DFT results

Formula, Space group, Case, Method, Remark, Ballistic-limit G/W (chemical potential shift Δμ = -0.2 eV) [G₀/nm], Ballistic-limit G/W (chemical potential shift Δμ = -0.1 eV) [G₀/nm], Ballistic-limit G/W (chemical potential shift Δμ = +0.1 eV) [G₀/nm], Ballistic-limit G/W (chemical potential shift Δμ = +0.2 eV) [G₀/nm]
Os2Al3, I4/mmm, "free-standing 0.67 nm thick (101) film, 11 atomic layers, both faces Al-terminated and cut 0.59 Å above the next Al layer, 300 K, current along [1-1-1]", r²SCAN, not checked against measurements, 3.61, 4.07, 3.23, 3.00